First-principles data

Task: estimate the ωB97X-D3(BJ) result for the product complex of the vapor-phase ligand redistribution PtF6 + AlH(CH3)2 → PtHF5 + Al(CH3)2F (triplet).
Answer: length of the Pt–F bond that is cleaved in the reaction 3.97 Å, Mayer bond order of the reaction's scissile Pt–F bond 0.00, length of the Al–H bond that is cleaved in the reaction 3.08 Å, Mayer bond order of the reaction's scissile Al–H bond 0.00, d(Pt–H) for the bond formed by the reaction 1.54 Å and MBO(Pt–H) for the bond formed during the reaction 0.89